Simulation summary

At the r2SCAN level, Zn2(PO4)(OH) in Pnnm shows an average Bader charge of Zn of 1.43 e, an average Bader charge of H of 0.59 e, an average Bader charge of P of 3.87 e and an average Bader charge of O of -1.46 e.